AuInTe<sub>2</sub>, neutral Te-on-In antisite defect in a sheet, 32-atom cell, from the pure elements / r²SCAN / defect formation enthalpy ΔH<sub>f</sub> 2.55 eV
lithium manganese borate (#174), neutral F interstitial, 36-atom cell, from the pure elements / HSE06 (remark: not the ground state) / defect formation enthalpy ΔH<sub>f</sub> -1.52 eV
Ti<sub>3</sub>VPdSi<sub>3</sub> (#6), neutral Pd vacancy defect, 32-atom cell, from the pure elements / PBEsol / defect formation enthalpy ΔH<sub>f</sub> 2.20 eV
Ta<sub>3</sub>TiVC<sub>5</sub> (#160), neutral vanadium-on-Ti antisite defect, 40-atom cell, from the pure elements / PBEsol / defect formation enthalpy ΔH<sub>f</sub> 1.19 eV
ordered Hf<sub>0.5</sub>Zr<sub>0.5</sub>Se<sub>1.25</sub>Te<sub>0.75</sub> (#156), neutral Se vacancy defect (site 5 of 5), 36-atom cell, from the pure elements / SevenNet-l3i5 (machine-learned potential) (remark: doubtful: it includes the strain energy of another functional's geometry) / defect formation enthalpy ΔH<sub>f</sub> 3.19 eV
MgAg<sub>2</sub>TiSe<sub>4</sub> (#82), neutral Ag-on-Ti antisite defect, 32-atom cell, from the pure elements / MACE-MPA-0+D3(BJ) (machine-learned potential) / defect formation enthalpy ΔH<sub>f</sub> 4.03 eV
NaMnBi (P4/nmm), neutral Bi vacancy, 24-atom cell, from the pure elements / PBEsol / defect formation enthalpy ΔH<sub>f</sub> 2.36 eV
TlCdSbCl<sub>6</sub> (#149), neutral H interstitial, 27-atom cell, from the pure elements / HSE06 (remark: doubtful: it includes the strain energy of another functional's geometry) / defect formation enthalpy ΔH<sub>f</sub> 1.45 eV
Ca<sub>5</sub>InGa<sub>2</sub> (#69), neutral native Ca interstitial, 32-atom cell, from the pure elements / HSE06 (remark: doubtful: it includes the strain energy of another functional's geometry) / defect formation enthalpy ΔH<sub>f</sub> 1.10 eV
Cd4HgS2Se3 (Cm), neutral Se vacancy (next to 4 Cd), 30-atom cell, from the pure elements / PET-OMat-S (machine-learned potential) / defect formation enthalpy ΔH<sub>f</sub> 2.69 eV
Sn<sub>4</sub>AsSeS<sub>2</sub> (#10), neutral As-on-Se antisite defect, 32-atom cell, from the pure elements / OFR2 (remark: doubtful: it includes the strain energy of another functional's geometry) / defect formation enthalpy ΔH<sub>f</sub> 0.81 eV
VCdI<sub>4</sub>, neutral Cd vacancy defect in a sheet, 36-atom cell, from the pure elements / PBEsol / defect formation enthalpy ΔH<sub>f</sub> 0.76 eV
BaNiSe2O8 (R-3), neutral O interstitial, 36-atom cell, from the pure elements / r²SCAN / defect formation enthalpy ΔH<sub>f</sub> 2.42 eV
Ti<sub>2</sub>VMo<sub>5</sub>N<sub>4</sub> (#25), neutral native N interstitial, 24-atom cell, from the pure elements / r²SCAN / defect formation enthalpy ΔH<sub>f</sub> -2.94 eV
Pb2Sn2SeTe3 (R-3m), neutral H interstitial, 32-atom cell, from the pure elements / WC (remark: doubtful: it includes the strain energy of another functional's geometry) / defect formation enthalpy ΔH<sub>f</sub> 1.28 eV
Sr<sub>2</sub>Pd<sub>4</sub>GeAs<sub>3</sub> (#115), neutral Pd vacancy defect (site 1 of 3), 30-atom cell, from the pure elements / r2SCAN+SOC (remark: doubtful: it includes the strain energy of another functional's geometry) / defect formation enthalpy ΔH<sub>f</sub> 1.06 eV
ordered Ge<sub>0.2</sub>Si<sub>0.8</sub>O<sub>2</sub> (#22), neutral O vacancy defect (site 2 of 3), 30-atom cell, from the pure elements / optB88-vdW (remark: doubtful: it includes the strain energy of another functional's geometry) / defect formation enthalpy ΔH<sub>f</sub> 5.36 eV
ordered YGa<sub>0.75</sub>Al<sub>0.25</sub> (#25), neutral Y-on-Ga antisite defect (site 3 of 3), 32-atom cell, from the pure elements / r²SCAN / defect formation enthalpy ΔH<sub>f</sub> 2.92 eV
Ta<sub>4</sub>Mo<sub>3</sub>Ir (#47), neutral Ir vacancy defect, 32-atom cell, from the pure elements / PBEsol / defect formation enthalpy ΔH<sub>f</sub> 3.42 eV
α-LiNbWO<sub>6</sub>, neutral W-on-Li antisite defect, 36-atom cell, from the pure elements / HSE06 (remark: doubtful: it includes the strain energy of another functional's geometry) / defect formation enthalpy ΔH<sub>f</sub> 4.26 eV
Ca3RhZn3 (P-1), neutral Ca vacancy (7-fold site), 28-atom cell, from the pure elements / SG4 (remark: doubtful: it includes the strain energy of another functional's geometry) / defect formation enthalpy ΔH<sub>f</sub> 1.17 eV
Nb4AuSiC2 (P-6m2), neutral Si vacancy, 32-atom cell, from the pure elements / r2SCAN+SOC / defect formation enthalpy ΔH<sub>f</sub> 1.67 eV
BaCaCdSb<sub>2</sub> (#36), neutral Ba vacancy defect, 30-atom cell, from the pure elements / r2SCAN+D3(BJ)-ATM (remark: doubtful: it includes the strain energy of another functional's geometry) / defect formation enthalpy ΔH<sub>f</sub> 4.56 eV
BaThP<sub>2</sub>O<sub>8</sub> (#15), neutral Th vacancy defect, 48-atom cell, from the pure elements / PBEsol / defect formation enthalpy ΔH<sub>f</sub> 18.58 eV